Task: estimate the r2SCAN meta-GGA result for InGaTeS5 (space group P1) (remark: doubtful: the cell and its end members may not have kept one structure).
Answer: enthalpy of mixing ΔH_mix from the P1 end members In2TeS5 and Ga2TeS5 -0.703 meV/atom